{"formula": "perovskite BiInO3", "sg": "Pna21", "xc": "r2SCAN's bands fitted to HSE06's (with spin-orbit coupling)", "bandgap of the input band structure (HSE06 with SOC) [eV]": 3.83}
{"formula": "Ag2InGaTe4", "sg": "I-4", "case": "(100) facet", "xc": "r2SCAN", "remark": "perhaps lowered by a distortion", "surface energy σ [J m⁻²]": 0.50}
{"formula": "Zn2GeSiAs4", "sg": "I-4", "case": "carriers: electrons", "xc": "PBEsol, with HSE06's band energies", "share of electron resistivity from LA and TA phonon scattering (nearest 5%) [%]": 5, "DOS effective mass m*d of electrons with HSE06 band energies [m₀]": 0.32}
{"formula": "Mg3SeS2", "sg": "C2/c", "xc": "r2SCANh", "theoretical Eg [eV]": 3.62}
{"formula": "CsLaZnTe3", "sg": "Cmcm", "xc": "Boltzmann equation in r2SCAN", "fractional contribution of intermode tunnelling to κph at T = 300 K from the phonon Boltzmann equation in r2SCAN [%]": 12.87, "lattice thermal conductivity anisotropy ratio κ_max/κ_min at 300 K (BTE, r2SCAN)": 4.31, "smallest principal value of the lattice thermal conductivity tensor at 300 K calculated with the r²SCAN functional [W/m-K]": 0.266, "average frequency-normalised phonon linewidth at 300 K (Boltzmann transport, r2SCAN) [%]": 3.94, "mean κ_lat at T = 300 K obtained by solving the phonon Boltzmann equation with r2SCAN force constants [W/m-K]": 0.68}
{"formula": "Rb2N2Cl", "sg": "C2/m", "xc": "vdW-DF3-opt2", "remark": "the magnetic order is undecided", "magnetization M [μ_B/atom]": 0.00}
{"formula": "LaIrPdGe2", "sg": "P4/nmm", "xc": "r2SCAN", "formation energy from the elements [eV atom⁻¹]": -0.90}
{"formula": "Ca3SnSe4", "sg": "P4/mmm", "xc": "Boltzmann equation in r2SCAN+rVV10", "fractional contribution of intermode tunnelling to κph at T = 300 K from the phonon Boltzmann equation in r2SCAN [%]": 5.29, "lattice thermal conductivity anisotropy ratio κ_max/κ_min at 300 K (BTE, r2SCAN)": 2.12, "lattice thermal conductivity along the least conductive direction at 300 K (BTE, r2SCAN) [W/m-K]": 2.49, "average frequency-normalised phonon linewidth at 300 K (Boltzmann transport, r2SCAN) [%]": 2.49, "mean κ_lat at T = 300 K obtained by solving the phonon Boltzmann equation with r2SCAN force constants [W/m-K]": 4.35}
{"formula": "InTa3O9", "sg": "P21/m", "xc": "the Bethe-Salpeter equation for an X-ray absorption spectrum (on r2SCAN's bands)", "remark": "at one of O's 6 sites", "X-ray absorption cross section at the first maximum of the oxygen K edge from the Bethe–Salpeter equation [Mb]": 1.98}
{"formula": "AgZnInSe3", "sg": "Cm", "xc": "TASK", "theoretical smallest vertical gap minus fundamental gap at the TASK level [eV]": 0.02}
{"formula": "Mn3WO6", "sg": "R-3", "case": "(01-12) facet", "xc": "r2SCAN", "surface energy σ [J m⁻²]": 0.92}
{"formula": "Bi3W2AsO12", "sg": "P1", "xc": "AMSET without the carriers' screening of phonons (r2SCAN's bands fitted to HSE06's, with spin-orbit coupling)", "relative contribution of polar optical phonons to electron scattering in the pure crystal at 900 K [%]": 87, "thermoelectric power factor (PF) anisotropy ratio, best/worst axis, with electron doping optimised for the best axis (AMSET, T = 900 K)": 15.5, "maximum n-type power factor along the best axis at 900 K (AMSET) [μW/(cm K²)]": 5.3, "electrical conductivity at an electron concentration of 10¹⁹ cm⁻³ and 900 K (AMSET) [S/cm]": 2, "μe (n = 10¹⁹ cm⁻³, 900 K, AMSET) [cm²/Vs]": 1}
{"formula": "Y2BiO2", "sg": "I4/mmm", "xc": "r2SCAN, for the best-conducting or the mean polarisation", "lowest plasmon energy (best-conducting or mean polarization) [eV]": 2.31}
{"formula": "SnSi3O8", "sg": "P3221", "xc": "HSE06", "theoretical minimum direct band gap [eV]": 5.66, "density [g cm⁻³]": 3.21, "decomposition energy (negative if stable) [meV/atom]": 103}
{"formula": "Co2Ge3O8", "sg": "Pmn21", "case": "(101) facet", "xc": "r2SCAN", "remark": "may be polar", "surface energy σ [J m⁻²]": 1.21}
{"formula": "Sc4Sb3Te", "sg": "Cmmm", "xc": "r2SCAN+rVV10", "width of the photon-energy range with indefinite permittivity [eV]": 0.00, "C* (CIE L*C*h)": 2, "CIE L*": 70, "CIELAB a*": -2, "b* color value (+ yellow, − blue)": 1, "minimum ħω_p over polarizations [eV]": 3.46}